{"formula": "monoclinic Ti4S3O3", "sg": "C2", "xc": "DFT-PBEsol", "average distance from O to its 4 nearest neighbors [Å]": 2.062, "average distance from S to its 4 nearest neighbors [Å]": 2.410}
{"formula": "monoclinic Ba2La4S5O3", "sg": "Cm", "xc": "DFT-r2SCAN", "average distance from O to its 4 nearest neighbors [Å]": 2.516, "average distance from S to its 4 nearest neighbors [Å]": 2.941}
{"formula": "La4C4SO3", "sg": "Cm", "xc": "DFT-r2SCAN", "average distance from O to its 4 nearest neighbors [Å]": 2.455, "average distance from S to its 4 nearest neighbors [Å]": 2.758}